Calculated properties

AM05 gives TaCr2Mn (F-43m) ((111)-plane biaxial strain: +2.4%) a cell volume per atom of 12.7 Å³/atom.

PBEsol gives Mn2RhB2 (Cmmm) a computed band gap of 0.00 eV.

HSE06 predicts that Sc2InAl3N6 (Pm) has a computed E_g^dir of 2.645 eV.

HSE06 gives Cs3Bi3Te2SSe3 (Cm) a cell volume per atom of 36.0 Å³/atom.

r2SCAN predicts that Ti2Ru (I4/mmm) has a basal-plane ρλ of 7.244 10⁻¹⁶ Ω m² and a (ρλ)_c of 20.44 10⁻¹⁶ Ω m².

PBEsol gives ScZnAlO4 (R3m) (under uniaxial strain of -1.2% in the [0001] direction) a computed band gap of 3.22 eV.

SCAN gives Sc2PdSi2 (P4/mbm) a mean density of states in a window of roughly ±0.2 eV centred on E_F of 0.472 states/eV per atom.

HSE06 gives Ga3In2As4Sb (Imm2) a cell volume per atom of 26.3 Å³/atom.